DFT results

Q: What does PBEsol give for the (110) face of Rb4Hg2O (space group C2/m) (12.4 Å thin film)?
A: The electronic density of states near the Fermi level (within about 0.2 eV) is 0.439 states/eV per atom.

Q: What does HSE06 give for the (110) face of ScV2 (space group I4/mmm) (9.0 Å thin film)?
A: The calculated band gap is 0.0 eV.

Task: estimate the PBEsol result for the (010) face of Ca2NiC2 (space group P-3m1) (4.4 Å thin film).
Answer: electronic density of states near the Fermi level (within about 0.2 eV) 0.659 states/eV per atom

Q: What does HSE06 give for the (10-10) surface of La2PtAs2 (space group P63/mmc) (7.5 Å film)?
A: The electronic density of states near the Fermi level (within about 0.2 eV) is 0.242 states/eV per atom.

Q: What does MACE-MPA-0 (machine-learned potential) give for the (110) face of HfMoSi4 (space group P4/mmm) (9.1 Å thin film)?
A: The surface energy per unit area is 1.7 J/m^2.

Q: What does r²SCAN give for a neutral Zr-on-W antisite in ZrTiW2Si8 (space group C222) (24-atom cell, from the pure elements)?
A: The formation enthalpy is -0.7 eV.

Q: What does PBEsol give for Sn-site Pb in Co2Si-type Pd2Sn (1 of 8 replaced)?
A: The electronic density of states near the Fermi level (within about 0.4 eV) is 0.364 states/eV per atom.

Task: estimate the AM05 result for a neutral Si-on-Hf antisite defect in HfGeSi2O8 (space group Immm) (48-site supercell).
Answer: calculated largest gap near E_F 2.546 eV and calculated ε(lowest unoccupied) − ε(highest occupied) 2.546 eV

Task: estimate the r²SCAN result for the (010) face of BaMgF4 (barium magnesium fluoride) (space group Cmcm) (14.4 Å thin film).
Answer: EA 1.0 eV

Task: estimate the r²SCAN result for thortveitite (scandium disilicate) (space group C2/m).
Answer: calculated largest gap near E_F 4.936 eV and calculated ε(lowest unoccupied) − ε(highest occupied) 4.936 eV

Q: What does PET-OMAD-S (machine-learned potential) give for a neutral Pt vacancy (site 1 of 5) in WRhPt14 (space group P4/mmm) (supercell size: 32 atoms, reference: pure elements)?
A: The formation enthalpy is 1.1 eV.

Task: estimate the PBEsol result for TaC (space group P-62m).
Answer: electronic density of states near the Fermi level (within about 0.4 eV) 0.560 states/eV per atom

Q: What does HSE06 give for O-site N (site 2 of 2) in CuAsO4 (space group C2/c) (doped with 3.12% nitrogen)?
A: The unit-cell edge length a is 7.655 Å, the b-axis length is 6.025 Å, the lattice parameter c is 7.289 Å, the mean distance between the dopant and its 2 nearest neighbours is 1.835 Å and the ΔV_atom/V_atom is 0.063 %.

Task: estimate the r²SCAN result for ordered Ta0.5Nb0.5N (space group P-3m1).
Answer: electronic density of states near the Fermi level (within about 0.4 eV) 0.275 states/eV per atom

Q: What does r²SCAN give for a neutral C vacancy (site 1 of 6) in TiTa4NbC6 (space group P3m1) (48-atom cell, from the pure elements) (remark: doubtful)?
A: The formation enthalpy is 1.0 eV.

Q: What does HISS give for a film, in (100) orientation, of CsCdAs (approximately 9 Å thick, indexed in the ordered unit cell, with Bi on the outermost As sites)?
A: The calculated band gap is 0.7 eV.

Q: What does HSEsol give for a 2D sheet of P2WO8 (space group P-3m1) (2-layer stack)?
A: The EA is 8.2 eV.

Task: estimate the r²SCAN result for the (010) face of TaNb2W2Mo (space group Amm2) (9.0 Å thin film).
Answer: surface energy per unit area 2.9 J/m^2

Task: estimate the PBEsol result for a neutral Al-on-Sb antisite defect (next to 4 Ga) in ordered Ga0.8Al0.2Sb (space group I-4) (supercell size: 30 atoms, reference: pure elements) (remark: doubtful).
Answer: formation enthalpy 1.5 eV

Task: estimate the PBEsol result for the (001) face of MnO2 (manganese dioxide) (space group Fd-3m) (4.0 Å thin film) (remark: not the ground state).
Answer: surface energy per unit area 1.1 J/m^2

Q: What does rVV10 give for a 2D sheet of ordered In0.75Ga0.25Se (space group Cm) (2-layer stack)?
A: The energy of cleavage is 0.3 J/m^2.

Task: estimate the N12-SX result for the (11-20) face of CdAl4As4Se (space group R3m) (4.0 Å thin film).
Answer: EA 3.2 eV

Q: What does PBEsol give for neutral H at an interstitial site in La6UO12 (space group R-3) (supercell size: 38 atoms, reference: pure elements)?
A: The formation enthalpy is 0.3 eV.

Task: estimate the PBEsol result for the (11-20) surface of KPbP (space group P63mc) (8.3 Å film).
Answer: ionization potential 3.1 eV